Simulation summary

Calculations on Au2 Si2 Th1 (100) (I4/mmm, tetragonal) (4.3-Å-thick slab) with MS0 yield a work function of 4.26 eV.
Calculations on a neutral magnesium monovacancy (VMg) (next to 2 In and 10 Mg) in In1 Mg8 (I4/mmm, tetragonal) (27-atom simulation cell) with r2SCAN yield a density of states within about 0.4 eV of the Fermi level of 0.403 states/eV per atom.